DFT results

[DFT (r2SCAN)] Al2 Ge1 S1(101) slab (I-42d), top layer a half layer of Al, then S, Al and Ge: vertical relaxation of surface aluminum (negative towards the centre of the slab) = -0.60 Å
[DD-RSH-CAM] perovskite KMgF3 (Pm-3m), Li on Mg's site (remark: further charges may be stable): transition level ε(1−/0) measured from the VBM = 4.01 eV, transition level ε(1−/0) measured down from the CBM = 10.02 eV
[DFT (r2SCAN)] In2Mo3O12 (Pbcn), (100) surface, ending in O over O and MoO: E − E_VBM of occupied surface states = 0.39 eV, half the trace of the surface stress tensor (tensile positive) = 0.6 N/m
[DD-RSH-CAM] La2NBr2F (Ibam), N vacancy (remark: further charges may be stable): transition level ε(2+/3+) measured from the VBM = 1.90 eV, transition level ε(2+/3+) measured down from the CBM = 2.66 eV, transition level ε(1+/2+) measured from the VBM = 2.90 eV, transition level ε(1+/2+) measured down from the CBM = 1.66 eV
[DFT (r2SCAN)] Ca3Ni2O7 (Cmc21), (110) surface, ending in O (out of CaO) over Ca (out of CaO) and O: vertical relaxation of surface oxygen (negative towards the centre of the slab) = -0.12 Å
[r2SCAN with HSE06 band edges] ordered Sc₀.₁₂₅Al₀.₈₇₅N (Cm), V_N, site 2a at 0.76 0 0.65, in the growth that favours it most (remark: further charges may be stable): formation energy (charge -3, Fermi level at VBM) = 17.35 eV
[DFT (r2SCAN)] rock-salt ZrN (Fm-3m), dilute O_N: dissolution energy at saturation = 0.49 eV, volume change of the host lattice = 0.4 Å³ per solute atom
[r2SCAN with HSE06 band edges] Ba1 O3 Ti1 (C222₁), Hᵢ, in the growth that favours it most (remark: further charges may be stable): formation energy (charge +1, Fermi level at VBM) = -1.93 eV, formation energy (charge 0, Fermi level at VBM) = 1.58 eV